r2SCAN+D3(BJ) gives Sn2GeSi [Pm] a density of states within about 0.4 eV of the Fermi level of 0.061 states/eV per atom.
DFT (LDA) predicts that a lead substitutional on tin (site 3 of 4) in hexagonal ZrMn6AlSn5 [P-6m2] (substituted fraction x = 1/15) has a density of states within about 0.4 eV of the Fermi level of 0.742 states/eV per atom, a spin polarisation near the Fermi level of 15.26 %, a net spin moment of the cell of 35.27 μB and a largest spin moment on one atom of 2.061 μB.